According to r2SCAN, TiPdSb [F-43m] has a calculated E_g^SOC of 0.00 eV.

According to r2SCAN, La5Si2Bi [No. 140] has a calculated E_g^SOC of 0.00 eV.

According to r2SCAN, UAmS3 [Pnma] has a calculated E_g^SOC of 0.00 eV.

At the r2SCAN level, Sc4PtAg2In [No. 166] shows a calculated E_g^SOC of 0.00 eV.